First-principles data

GeSe2Sn [Pmc2_1], isolated sheet, 1 layer thick by rev-vdW-DF2 -> harmonic average of the effective mass of holes over crystal directions 0.212 m0
Se2SnZn [R3m] by PBE+D3(BJ) -> harmonic average of the effective mass of holes over crystal directions 0.267 m0, Voigt–Reuss–Hill shear modulus 14.62 GPa, Hill-averaged Young's modulus 37.40 GPa, C11 70.63 GPa, C12 23.82 GPa
Sc3Al2N5 [C2/m] by DFT-PBEsol -> harmonic average of the effective mass of holes over crystal directions 0.420 m0
Hf2ZrSnO8 [Immm] by DFT-PBE -> harmonic average of the effective mass of holes over crystal directions 1.924 m0, energy relative to the composition-weighted average of HfSnO4 and HfZrO4 in their Cmmm forms 15.76 meV per atom
hafnon (hafnium(IV) silicate) by DFT-PBEsol -> harmonic average of the effective mass of holes over crystal directions 2.359 m0
AsIn5NP3 [Imm2] by r2SCAN+D3(BJ) (remark: doubtful: the gap is so narrow that the bands may be inverted) -> harmonic average of the effective mass of holes over crystal directions 0.078 m0
ZrGeSi4N8 [Pm] by GFN1-xTB (tight binding) (remark: doubtful) -> harmonic average of the effective mass of holes over crystal directions 2.268 m0
In6TeSe2S3 [Cm] by r2SCAN+D4 -> harmonic average of the effective mass of holes over crystal directions 0.299 m0, energy relative to the composition-weighted average of In2SeS and In2TeS in their R3m forms -1.365 meV per atom
Hf2S2Se4Sn [Cm] by AM05 -> harmonic average of the effective mass of holes over crystal directions 0.415 m0
F6KNaNi [F-43m] by MS2 (remark: doubtful) -> harmonic average of the effective mass of holes over crystal directions 3.918 m0
ilmenite potassium metaantimonate by DFT (LDA) (remark: doubtful) -> harmonic average of the effective mass of holes over crystal directions 3.638 m0
Ag4OS [P-43m] by DFT-r2SCAN -> harmonic average of the effective mass of holes over crystal directions 0.528 m0, C11 64.97 GPa, C12 63.96 GPa, C44 -1.77 GPa
Al5As5GaP [Pm] by DFT-PBE -> harmonic average of the effective mass of holes over crystal directions 0.217 m0
InAlO3 [Cm] by DFT-PBEsol (remark: doubtful) -> harmonic average of the effective mass of holes over crystal directions 3.382 m0
Sc2Zn2AlInO8 [Cm] by revPBE -> harmonic average of the effective mass of holes over crystal directions 0.892 m0
CsH6KO6Sn [R3] by DFT (LDA) (remark: doubtful) -> harmonic average of the effective mass of holes over crystal directions 2.633 m0
HfPtSSe3 [Cm] by DFT-PBEsol (remark: doubtful: the gap is so narrow that the bands may be inverted) -> harmonic average of the effective mass of holes over crystal directions 0.530 m0
Se2Te7 [P1] by DFT-PBE -> harmonic average of the effective mass of holes over crystal directions 0.205 m0
H4LiNa3 [Pm-3m] by DFT-PBEsol -> harmonic average of the effective mass of holes over crystal directions 0.961 m0, Voigt–Reuss–Hill shear modulus 23.50 GPa, Hill-averaged Young's modulus 54.50 GPa, maximum zone-centre phonon frequency ω_max of the modelled cell 909.7 1/cm, Poisson's ratio (Voigt–Reuss–Hill average) 0.160, longitudinal sound speed in the polycrystalline material 6.601 km s⁻¹
Al4InN6Sc [Cm] by DFT (LDA) (remark: doubtful) -> harmonic average of the effective mass of holes over crystal directions 1.394 m0
GaHgInTe4 [I-4] by SCAN -> harmonic average of the effective mass of holes over crystal directions 0.173 m0
BeZn5O6 [P31m] by mBJ -> harmonic average of the effective mass of holes over crystal directions 1.237 m0
S3Sb4Te3 [C2/m] by PW91 -> harmonic average of the effective mass of holes over crystal directions 0.315 m0
GeSi22Sn [P1] by DFT-PBEsol -> harmonic average of the effective mass of holes over crystal directions 0.208 m0, energy relative to the composition-weighted average of GeSi11 and SnSi11 in their Cm forms 0.490 meV per atom